Computed values

crystal & system & functional & remark & Si 2p3/2 BE (vs. E_vac of the adsorbate-free surface, one-point calibration to experiment) [eV] & Si 2p3/2 binding energy shift relative to the substrate peak [eV] & initial-state Si 2p3/2 chemical shift referenced to the substrate signal [eV] & Si 2p3/2 XPS shift due to final-state effects, measured from the substrate's own peak [eV] \\
\hline
adsorbate-free β-Si3N4(0001) & surface Si atom (bonded to 3 N, and to N of the adsorbate; 0.2 Å below the adsorbate-free surface's top heavy atom; Si-N 1.63 to 1.79 Å, Si-adsorbate N 1.86 Å) beside intact adsorbed SiH2(NEt2)2, coverage 0.67 per nm² & r2SCAN ΔSCF on r2SCAN+rVV10 geometries & its lab check passed, but had no case like this; the surface is metastable, as it has a lower form; partly dissociated, with a bond stretched by over 18%; at best metastable, as a reacted form is lower & 106.76 & -0.05 & -0.02 & -0.03 \\